Rb7V2F11 (Cmmm) by r²SCAN+U → V/N 19.5 Å3/atom